DFT results

Ti2ZnNiO6 (R3, #146), -2% uniaxial strain along [1-100]
functional: DFT-PBEsol
mean transverse strain: 0.713 %

VMoS2Te2 (P3m1, #156), -1.5% uniaxial strain along [1-100]
functional: PBE+D3(BJ)
mean transverse strain: 0.310 %

Zn8TiZr3 (R3m, #160), +0.75% uniaxial strain along [0001]
functional: DFT-r2SCAN
mean transverse strain: -0.206 %

tetragonal PbTiO3 (P4mm), -1% uniaxial strain along [001]
functional: DFT-PBEsol
mean transverse strain: 0.228 %

3R-RhCuO2, +1.6% uniaxial strain along [1-100]
functional: DFT-r2SCAN
mean transverse strain: -0.435 %

Sn2VS6 (P-3m1, #164), -3% uniaxial strain along [11-20]
functional: PBE+D3(BJ)
mean transverse strain: 0.859 %

tetrataenite (FeNi), +0.75% uniaxial strain along [001]
functional: DFT-PBE
mean transverse strain: -0.230 %

TiZrHf2O8 (P-42m, #111), -1% uniaxial strain along [110]
functional: DFT-PBEsol
mean transverse strain: 0.453 %

Ag6TeSe5 (P3m1), -0.75% uniaxial strain along [0001]
functional: DFT-PBEsol
mean transverse strain: 0.233 %

ScGe2SbSe5 (P3m1), +1.5% uniaxial strain along [1-100]
functional: rev-vdW-DF2
mean transverse strain: -0.379 %

RbGeBrI2 (Cm, #8), +1.2% uniaxial strain along [001]
functional: DFT-PBEsol
mean transverse strain: -0.126 %

P2Se3 (diphosphorus triselenide) (P21/c, #14), +2.4% uniaxial strain along [100]
functional: PBE+D3(BJ)
mean transverse strain: -0.294 %

MnFe2PdNi8 (P4mm), +0.75% uniaxial strain along [001]
functional: DFT-PBE
mean transverse strain: -0.268 %

ReNCl4 (I4), +2.4% uniaxial strain along [001]
functional: r²SCAN+rVV10
mean transverse strain: -0.653 %

GaTlSSe (P-6m2, #187), +2% uniaxial strain along [1-100]
functional: PBE+D3(BJ)
mean transverse strain: -0.550 %

Mg2SSe (P-4m2, #115), +1% uniaxial strain along [110]
functional: DFT-PBEsol
mean transverse strain: -0.418 %

SnFe6Ge2Si3 (P3m1, #156), +1.2% uniaxial strain along [0001]
functional: DFT-PBEsol
mean transverse strain: -0.282 %

AuCuSn2 (P-6m2), -1% uniaxial strain along [1-100]
functional: DFT-PBEsol
mean transverse strain: 0.354 %

CoRu (P3m1, #156), +1.6% uniaxial strain along [0001]
functional: DFT-PBEsol
mean transverse strain: -0.345 %

AlGaIn2O6 (P-6m2, #187), +0.8% uniaxial strain along [0001]
functional: DFT-PBEsol
mean transverse strain: -0.239 %

FeCo (P-6m2, #187), +1% uniaxial strain along [0001]
functional: DFT-PBE
remark: doubtful
mean transverse strain: -0.219 %

μ-Co6Nb7, +1% uniaxial strain along [0001]
functional: DFT-PBEsol
mean transverse strain: -0.288 %

CoAuAl3 (P3m1), -1% uniaxial strain along [0001]
functional: DFT (LDA)
mean transverse strain: 0.244 %

InBNSb (R3m, #160), +0.75% uniaxial strain along [11-20]
functional: DFT-PBEsol
mean transverse strain: -0.179 %